Within DFT (r2SCAN), tetragonal Co₃IrPd₄ [P4mm] is found to have a net spin moment of 1.05 μB/atom.
Within DFT (r2SCAN), monoclinic Zr₆Cu₃P₈ [Pm] is found to have a net spin moment of 0.00 μB/atom.
PrO [Fm-3m] was studied in DFT (r2SCAN) (remark: 4f moments left out), where its net spin moment equals 0.00 μB/atom.
Ba5SrPb2Ti3SnO18 [Cm] was studied in DFT (r2SCAN), where its net spin moment equals 0.00 μB/atom.
Within DFT (r2SCAN), tetragonal SrZnSbF [P4/nmm] is found to have a net spin moment of 0.00 μB/atom.
Within DFT (r2SCAN), Ba2CeO4 [Pbam] is found to have a net spin moment of 0.00 μB/atom.
Within DFT (r2SCAN), rhombohedral Ta₉Au₂ [R3̄m] is found to have a net spin moment of 0.00 μB/atom.
monoclinic CaZnWO₅ [C2/c] was studied in DFT (r2SCAN), where its net spin moment equals 0.00 μB/atom.